Calculated properties

| Crystal | Symmetry | Case | Functional | Result |
|---|---|---|---|---|
| MnCoAl2 | - | (110)-oriented film, ≈8 Å thick, Al → In substitution at the outermost Al sites | DFT-r2SCAN | electronic density of states near the Fermi level (within about 0.2 eV) 0.596 states/eV per atom; spin polarisation near the Fermi level -28.63 %; largest local magnetic moment (spin contribution) 3.191 μ_B |
| HfWVC3 | P3m1 | (11-20) slab, 9.4 Å thin film | DFT-PBEsol | electronic density of states near the Fermi level (within about 0.2 eV) 0.313 states/eV per atom |
| millerite (NiS) | R3m | (11-20) surface, 14.1 Å film | DFT-r2SCAN | electronic density of states near the Fermi level (within about 0.2 eV) 0.333 states/eV per atom |
| FeB4 | Pnnm | (010) surface, 7.9 Å film | r2SCAN+rVV10 | electronic density of states near the Fermi level (within about 0.2 eV) 0.298 states/eV per atom; spin polarisation near the Fermi level -31.43 %; largest local magnetic moment (spin contribution) 1.134 μ_B |